DFT results

compound	space group	theory	lowest optical phonon frequency at Γ (imaginary shown as negative) [cm^-1]	e-ph coupling constant	conduction-electron mean free path at 300 K [nm]
cubic PdMoHf₂	Fm3̄m	PBEsol	148.9	0.110	19.49